Computed values

r2SCAN+rVV10 predicts that As<sub>2</sub>O<sub>3</sub> (Cc) has a D<sub>calc</sub> of 4.13 g/cc and a cohesive energy of the solid of 4.20 eV/atom. As measured, As2O3 (arsenolite, Fd-3m) has a density of 3.869 g/cm³ (298 K, X-ray cell volume). As measured, As2O3 (phase not stated) has a cohesive energy of 4.16 eV per atom (heats of formation).

r2SCAN meta-GGA predicts that Cr<sub>2</sub>ReO<sub>6</sub> (P-31m) has a D<sub>calc</sub> of 7.25 g/cc, a cohesive energy of the solid of 5.59 eV/atom and a density of states at the Fermi level of 0.23 per eV per atom.

r2SCAN+rVV10 predicts that Na<sub>3</sub>AlAs<sub>2</sub> (Ibam) has a D<sub>calc</sub> of 2.88 g/cc, a decomposition energy (negative if stable) of -40 meV/atom and a cohesive energy of the solid of 2.86 eV/atom. Experimentally, it has a density of 2.8 g/cm³ (orthorhombic, calculated from lattice parameters, X-ray).

DFT (PBE) predicts that Na<sub>3</sub>VO<sub>4</sub> (P-43n) has a D<sub>calc</sub> of 2.64 g/cc, a decomposition energy (negative if stable) of 59 meV/atom and a cohesive energy of the solid of 4.76 eV/atom. In the lab, Na3VO4 (cubic) shows a density of 2.722 g/cm³.

r2SCAN meta-GGA gives SrHf(BO<sub>3</sub>)<sub>2</sub> (R-3) a D<sub>calc</sub> of 5.25 g/cc, a decomposition energy (negative if stable) of -14 meV/atom and a cohesive energy of the solid of 6.96 eV/atom.

r2SCAN+U predicts that NaFe<sub>2</sub>OCl<sub>5</sub> (P1) has a D<sub>calc</sub> of 2.48 g/cc and a decomposition energy (negative if stable) of 52 meV/atom.

r2SCAN meta-GGA gives Zr3Mn2Si3 (Cmcm) a D<sub>calc</sub> of 5.83 g/cc, a decomposition energy (negative if stable) of 44 meV/atom, a cohesive energy of the solid of 5.47 eV/atom and a density of states at the Fermi level of 0.35 per eV per atom.

r2SCAN meta-GGA predicts that marcasite FeTe<sub>2</sub> (Pnnm) has a D<sub>calc</sub> of 8.13 g/cc, a decomposition energy (negative if stable) of 25 meV/atom and a cohesive energy of the solid of 3.13 eV/atom. In the lab, it shows a density of 8.067 g/cm³ (frohbergite, calculated from X-ray cell) and a cohesive energy of 3.02 eV per atom (atomization enthalpy at 298 K, from formation enthalpy).